DFT results

hybrid DFT (HSE06) gives Ga2Mg4Sr (100) in Cmmm (4.5 Å thick layer) (remark: doubtful: it includes the strain energy of another functional's geometry) a specific surface energy of 0.81 J/m². hybrid DFT (HSE06) predicts that the (001) surface plane of lapieite (CuNiS3Sb) (12.1 Å thick layer) has a specific surface energy of 0.19 J/m². DFT (PBEsol) gives Bi2MgO6 (001) in P4_2/mnm (9.8 Å thick layer) a specific surface energy of 1.63 J/m². SOGGA gives Fe5Ni3PdPt (010) in Amm2 (7.2 Å thick layer) (remark: doubtful: it includes the strain energy of another functional's geometry) a specific surface energy of 2.72 J/m². DFT (LDA) predicts that Al5IrNi2Rh2 (110) in P4/mmm (8.3 Å thick layer) (remark: doubtful: it includes the strain energy of another functional's geometry) has a specific surface energy of 2.19 J/m². hybrid DFT (HSE06) gives C4Hf2NbTi (11-20) in R3m (8.0 Å thick layer) (remark: doubtful: it includes the strain energy of another functional's geometry) a specific surface energy of 3.71 J/m². DFT (PBEsol) gives AlMnPtTi (110) in F-43m (4.2 Å thick layer) (remark: doubtful) a specific surface energy of 2.17 J/m². DFT (r2SCAN) predicts that the (10-10) surface of FeB4 in P63/mmc (9.9 Å film) has a specific surface energy of 2.30 J/m².